{"compound": "pristine molybdenum (110) substrate", "system": "surface Mo atom (bonded to H and 10 Mo, and to C of the adsorbate; level with the adsorbate-free surface's top heavy atom; one of 4 alike) beside intact adsorbed HfCp2Me2, surface coverage 0.89 nm⁻²", "method": "r2SCAN on r2SCAN+rVV10 geometries", "remark": "partly dissociated, with a bond stretched by over 18%; at best metastable, as a reacted form is lower", "Q_Bader of Mo (ground state) [e]": 0.09, "Bader charge of Mo with the core hole (hole charge included) [e]": -0.35, "spread of the Mo 3d5/2 initial-state shifts across like atoms (highest minus lowest) [eV]": 0.09}